formula	space group	method	result
KCuMn2Br8	No. 147	r2SCAN+U+rVV10	computed energy gap E_g in the insulating spin channel 3.95 eV
Sr3Pd2	No. 148	DFT-r2SCAN	ħω_p 2.22 eV; rms electron group velocity at E_F 4.04 ×10⁵ m/s; interconnect figure of merit ρλ 41.8 ×10⁻¹⁶ Ω m²; lowest plasma frequency ω_p 2.00 eV; maximum plasma frequency 2.60 eV; ρ_0λ along the best axis 32.1 ×10⁻¹⁶ Ω m²